| compound | case | method | remark | result |
|---|---|---|---|---|
| gaseous ZnH(OMe) | name: hydrido(methoxo)zinc | G0W0@ωB97X-D3(BJ)//ωB97X-D3(BJ) | not checked against measurements | binding energy of the occupied level numbered 8 from the HOMO, degenerate sets counted once 17.8 eV; binding energy of the occupied level numbered 9 from the HOMO, degenerate sets counted once 21.8 eV; binding energy of the occupied level numbered 10 from the HOMO, degenerate sets counted once 29.8 eV |
| gaseous InOCl | name: chlorooxoindium | G0W0@ωB97X-D3(BJ)//ωB97X-D3(BJ) | not checked against measurements | binding energy of the occupied level numbered 8 from the HOMO, degenerate sets counted once 28.3 eV |
| gaseous InHI2 | name: hydridodiiodoindium | G0W0@ωB97X-D3(BJ)//ωB97X-D3(BJ) | not checked against measurements | binding energy of the occupied level numbered 8 from the HOMO, degenerate sets counted once 21.2 eV; binding energy of the occupied level numbered 9 from the HOMO, degenerate sets counted once 25.7 eV |
| gaseous CFBr3 | name: tribromofluoromethane | G0W0@ωB97X-D3(BJ)//ωB97X-D3(BJ) | not checked against measurements | binding energy of the occupied level numbered 8 from the HOMO, degenerate sets counted once 21.5 eV; binding energy of the occupied level numbered 9 from the HOMO, degenerate sets counted once 25.2 eV; binding energy of the occupied level numbered 10 from the HOMO, degenerate sets counted once 27.3 eV; binding energy of the occupied level numbered 11 from the HOMO, degenerate sets counted once 39.3 eV |
| gaseous Al(EtCp)Me2 | name: (ethylcyclopentadienyl)dimethylaluminium | G0W0@ωB97X-D3(BJ)//ωB97X-D3(BJ) | not checked against measurements | binding energy of the occupied level numbered 8 from the HOMO, degenerate sets counted once 13.4 eV; binding energy of the occupied level numbered 9 from the HOMO, degenerate sets counted once 13.5 eV; binding energy of the occupied level numbered 10 from the HOMO, degenerate sets counted once 13.8 eV; binding energy of the occupied level numbered 11 from the HOMO, degenerate sets counted once 14.5 eV; binding energy of the occupied level numbered 12 from the HOMO, degenerate sets counted once 14.9 eV; binding energy of the occupied level numbered 13 from the HOMO, degenerate sets counted once 15.5 eV |
| gaseous TeO(OH)2 | name: dihydroxooxotellurium | G0W0@ωB97X-D3(BJ)//ωB97X-D3(BJ) | not checked against measurements | binding energy of the occupied level numbered 8 from the HOMO, degenerate sets counted once 16.4 eV; binding energy of the occupied level numbered 9 from the HOMO, degenerate sets counted once 17.7 eV; binding energy of the occupied level numbered 10 from the HOMO, degenerate sets counted once 20.9 eV; binding energy of the occupied level numbered 11 from the HOMO, degenerate sets counted once 28.7 eV; binding energy of the occupied level numbered 12 from the HOMO, degenerate sets counted once 31.5 eV; binding energy of the occupied level numbered 13 from the HOMO, degenerate sets counted once 32.2 eV |
| gaseous Zn(OH)(iPr-amd) | name: (N,N'-diisopropylacetamidinato)(hydroxo)zinc | G0W0@ωB97X-D3(BJ)//ωB97X-D3(BJ) | not checked against measurements | binding energy of the occupied level numbered 8 from the HOMO, degenerate sets counted once 12.6 eV; binding energy of the occupied level numbered 9 from the HOMO, degenerate sets counted once 13.0 eV; binding energy of the occupied level numbered 10 from the HOMO, degenerate sets counted once 13.7 eV; binding energy of the occupied level numbered 11 from the HOMO, degenerate sets counted once 13.8 eV; binding energy of the occupied level numbered 12 from the HOMO, degenerate sets counted once 14.1 eV; binding energy of the occupied level numbered 13 from the HOMO, degenerate sets counted once 14.3 eV |
| gaseous InCl2(StBu) | name: (tert-butanethiolato)dichloroindium | G0W0@ωB97X-D3(BJ)//ωB97X-D3(BJ) | not checked against measurements | binding energy of the occupied level numbered 8 from the HOMO, degenerate sets counted once 12.8 eV; binding energy of the occupied level numbered 9 from the HOMO, degenerate sets counted once 13.7 eV; binding energy of the occupied level numbered 10 from the HOMO, degenerate sets counted once 14.3 eV; binding energy of the occupied level numbered 11 from the HOMO, degenerate sets counted once 14.6 eV; binding energy of the occupied level numbered 12 from the HOMO, degenerate sets counted once 15.9 eV; binding energy of the occupied level numbered 13 from the HOMO, degenerate sets counted once 18.3 eV |
| gaseous InClI2 | name: chlorodiiodoindium | G0W0@ωB97X-D3(BJ)//ωB97X-D3(BJ) | not checked against measurements | binding energy of the occupied level numbered 8 from the HOMO, degenerate sets counted once 21.4 eV; binding energy of the occupied level numbered 9 from the HOMO, degenerate sets counted once 24.3 eV; binding energy of the occupied level numbered 10 from the HOMO, degenerate sets counted once 26.2 eV; binding energy of the occupied level numbered 11 from the HOMO, degenerate sets counted once 26.4 eV |
| gaseous InMe2(SiCl3) | name: dimethyl(trichlorosilyl)indium | G0W0@ωB97X-D3(BJ)//ωB97X-D3(BJ) | not checked against measurements | binding energy of the occupied level numbered 8 from the HOMO, degenerate sets counted once 17.3 eV; binding energy of the occupied level numbered 9 from the HOMO, degenerate sets counted once 21.9 eV; binding energy of the occupied level numbered 10 from the HOMO, degenerate sets counted once 24.5 eV; binding energy of the occupied level numbered 11 from the HOMO, degenerate sets counted once 25.0 eV; binding energy of the occupied level numbered 12 from the HOMO, degenerate sets counted once 26.0 eV |
| gaseous InCl3(OMe2) | name: trichloro(dimethyl ether)indium | G0W0@ωB97X-D3(BJ)//ωB97X-D3(BJ) | not checked against measurements | binding energy of the occupied level numbered 8 from the HOMO, degenerate sets counted once 15.0 eV; binding energy of the occupied level numbered 9 from the HOMO, degenerate sets counted once 15.1 eV; binding energy of the occupied level numbered 10 from the HOMO, degenerate sets counted once 15.7 eV; binding energy of the occupied level numbered 11 from the HOMO, degenerate sets counted once 17.8 eV; binding energy of the occupied level numbered 12 from the HOMO, degenerate sets counted once 17.8 eV; binding energy of the occupied level numbered 13 from the HOMO, degenerate sets counted once 18.2 eV |
| gaseous AlBr3(thf) | name: tribromo(tetrahydrofuran)aluminium | G0W0@ωB97X-D3(BJ)//ωB97X-D3(BJ) | not checked against measurements | binding energy of the occupied level numbered 8 from the HOMO, degenerate sets counted once 13.5 eV; binding energy of the occupied level numbered 9 from the HOMO, degenerate sets counted once 13.7 eV; binding energy of the occupied level numbered 10 from the HOMO, degenerate sets counted once 14.0 eV; binding energy of the occupied level numbered 11 from the HOMO, degenerate sets counted once 15.0 eV; binding energy of the occupied level numbered 12 from the HOMO, degenerate sets counted once 15.8 eV; binding energy of the occupied level numbered 13 from the HOMO, degenerate sets counted once 16.4 eV |
| gaseous SbMe2(NEtMe) | name: (ethylmethylamido)dimethylantimony | G0W0@ωB97X-D3(BJ)//ωB97X-D3(BJ) | not checked against measurements | binding energy of the occupied level numbered 8 from the HOMO, degenerate sets counted once 14.1 eV; binding energy of the occupied level numbered 9 from the HOMO, degenerate sets counted once 14.3 eV; binding energy of the occupied level numbered 10 from the HOMO, degenerate sets counted once 14.8 eV; binding energy of the occupied level numbered 11 from the HOMO, degenerate sets counted once 15.4 eV; binding energy of the occupied level numbered 12 from the HOMO, degenerate sets counted once 15.5 eV; binding energy of the occupied level numbered 13 from the HOMO, degenerate sets counted once 17.0 eV |
| gaseous In(NMe2)3 | name: tris(dimethylamido)indium | G0W0@ωB97X-D3(BJ)//ωB97X-D3(BJ) | not checked against measurements | binding energy of the occupied level numbered 8 from the HOMO, degenerate sets counted once 15.1 eV; binding energy of the occupied level numbered 9 from the HOMO, degenerate sets counted once 15.5 eV; binding energy of the occupied level numbered 10 from the HOMO, degenerate sets counted once 16.3 eV; binding energy of the occupied level numbered 11 from the HOMO, degenerate sets counted once 19.6 eV; binding energy of the occupied level numbered 12 from the HOMO, degenerate sets counted once 22.5 eV; binding energy of the occupied level numbered 13 from the HOMO, degenerate sets counted once 22.6 eV |
| gaseous SiMeF3 | name: trifluoro(methyl)silane | G0W0@ωB97X-D3(BJ)//ωB97X-D3(BJ) | not checked against measurements | binding energy of the occupied level numbered 8 from the HOMO, degenerate sets counted once 20.1 eV; binding energy of the occupied level numbered 9 from the HOMO, degenerate sets counted once 23.9 eV; binding energy of the occupied level numbered 10 from the HOMO, degenerate sets counted once 37.7 eV; binding energy of the occupied level numbered 11 from the HOMO, degenerate sets counted once 38.5 eV |
| gaseous SnH3(NHtBu) | name: (tert-butylamido)trihydridotin | G0W0@ωB97X-D3(BJ)//ωB97X-D3(BJ) | not checked against measurements | binding energy of the occupied level numbered 8 from the HOMO, degenerate sets counted once 14.0 eV; binding energy of the occupied level numbered 9 from the HOMO, degenerate sets counted once 15.2 eV; binding energy of the occupied level numbered 10 from the HOMO, degenerate sets counted once 15.9 eV; binding energy of the occupied level numbered 11 from the HOMO, degenerate sets counted once 17.0 eV; binding energy of the occupied level numbered 12 from the HOMO, degenerate sets counted once 18.4 eV; binding energy of the occupied level numbered 13 from the HOMO, degenerate sets counted once 22.4 eV |
| gaseous SbCl3(NMe3) | name: trichloro(trimethylamine)antimony | G0W0@ωB97X-D3(BJ)//ωB97X-D3(BJ) | not checked against measurements | binding energy of the occupied level numbered 8 from the HOMO, degenerate sets counted once 13.5 eV; binding energy of the occupied level numbered 9 from the HOMO, degenerate sets counted once 13.7 eV; binding energy of the occupied level numbered 10 from the HOMO, degenerate sets counted once 13.8 eV; binding energy of the occupied level numbered 11 from the HOMO, degenerate sets counted once 14.1 eV; binding energy of the occupied level numbered 12 from the HOMO, degenerate sets counted once 14.9 eV; binding energy of the occupied level numbered 13 from the HOMO, degenerate sets counted once 16.8 eV |
| gaseous Al(hfac) | name: (hexafluoroacetylacetonato)aluminium | G0W0@ωB97X-D3(BJ)//ωB97X-D3(BJ) | not checked against measurements | binding energy of the occupied level numbered 8 from the HOMO, degenerate sets counted once 15.9 eV; binding energy of the occupied level numbered 9 from the HOMO, degenerate sets counted once 16.5 eV; binding energy of the occupied level numbered 10 from the HOMO, degenerate sets counted once 16.6 eV; binding energy of the occupied level numbered 11 from the HOMO, degenerate sets counted once 17.4 eV; binding energy of the occupied level numbered 12 from the HOMO, degenerate sets counted once 17.4 eV; binding energy of the occupied level numbered 13 from the HOMO, degenerate sets counted once 17.4 eV |
| gaseous InCl3(PMe3) | name: trichloro(trimethylphosphine)indium | G0W0@ωB97X-D3(BJ)//ωB97X-D3(BJ) | not checked against measurements | binding energy of the occupied level numbered 8 from the HOMO, degenerate sets counted once 15.6 eV; binding energy of the occupied level numbered 9 from the HOMO, degenerate sets counted once 16.3 eV; binding energy of the occupied level numbered 10 from the HOMO, degenerate sets counted once 16.7 eV; binding energy of the occupied level numbered 11 from the HOMO, degenerate sets counted once 19.3 eV; binding energy of the occupied level numbered 12 from the HOMO, degenerate sets counted once 23.2 eV; binding energy of the occupied level numbered 13 from the HOMO, degenerate sets counted once 23.2 eV |
| gaseous AlF3(OMe2) | name: (dimethyl ether)trifluoroaluminium | G0W0@ωB97X-D3(BJ)//ωB97X-D3(BJ) | not checked against measurements | binding energy of the occupied level numbered 8 from the HOMO, degenerate sets counted once 15.6 eV; binding energy of the occupied level numbered 9 from the HOMO, degenerate sets counted once 16.0 eV; binding energy of the occupied level numbered 10 from the HOMO, degenerate sets counted once 16.7 eV; binding energy of the occupied level numbered 11 from the HOMO, degenerate sets counted once 18.2 eV; binding energy of the occupied level numbered 12 from the HOMO, degenerate sets counted once 18.3 eV; binding energy of the occupied level numbered 13 from the HOMO, degenerate sets counted once 19.0 eV |
| gaseous ZnEtBr | name: bromo(ethyl)zinc | G0W0@ωB97X-D3(BJ)//ωB97X-D3(BJ) | not checked against measurements | binding energy of the occupied level numbered 8 from the HOMO, degenerate sets counted once 17.5 eV; binding energy of the occupied level numbered 9 from the HOMO, degenerate sets counted once 17.6 eV; binding energy of the occupied level numbered 10 from the HOMO, degenerate sets counted once 20.5 eV; binding energy of the occupied level numbered 11 from the HOMO, degenerate sets counted once 23.6 eV; binding energy of the occupied level numbered 12 from the HOMO, degenerate sets counted once 24.1 eV |
| gaseous GaCl2(NC4H8) | name: dichloro(pyrrolidino)gallium | G0W0@ωB97X-D3(BJ)//ωB97X-D3(BJ) | not checked against measurements | binding energy of the occupied level numbered 8 from the HOMO, degenerate sets counted once 12.8 eV; binding energy of the occupied level numbered 9 from the HOMO, degenerate sets counted once 13.1 eV; binding energy of the occupied level numbered 10 from the HOMO, degenerate sets counted once 13.7 eV; binding energy of the occupied level numbered 11 from the HOMO, degenerate sets counted once 14.3 eV; binding energy of the occupied level numbered 12 from the HOMO, degenerate sets counted once 15.1 eV; binding energy of the occupied level numbered 13 from the HOMO, degenerate sets counted once 15.3 eV |
| gaseous Mg(OH)(hfac) | name: (hexafluoroacetylacetonato)(hydroxo)magnesium | G0W0@ωB97X-D3(BJ)//ωB97X-D3(BJ) | not checked against measurements | binding energy of the occupied level numbered 8 from the HOMO, degenerate sets counted once 15.8 eV; binding energy of the occupied level numbered 9 from the HOMO, degenerate sets counted once 16.0 eV; binding energy of the occupied level numbered 10 from the HOMO, degenerate sets counted once 16.4 eV; binding energy of the occupied level numbered 11 from the HOMO, degenerate sets counted once 16.4 eV; binding energy of the occupied level numbered 12 from the HOMO, degenerate sets counted once 17.2 eV; binding energy of the occupied level numbered 13 from the HOMO, degenerate sets counted once 17.3 eV |
| gaseous SbH(tBu)2 | name: bis(tert-butyl)hydridoantimony | G0W0@ωB97X-D3(BJ)//ωB97X-D3(BJ) | not checked against measurements | binding energy of the occupied level numbered 8 from the HOMO, degenerate sets counted once 13.9 eV; binding energy of the occupied level numbered 9 from the HOMO, degenerate sets counted once 14.4 eV; binding energy of the occupied level numbered 10 from the HOMO, degenerate sets counted once 14.9 eV; binding energy of the occupied level numbered 11 from the HOMO, degenerate sets counted once 15.2 eV; binding energy of the occupied level numbered 12 from the HOMO, degenerate sets counted once 15.5 eV; binding energy of the occupied level numbered 13 from the HOMO, degenerate sets counted once 17.0 eV |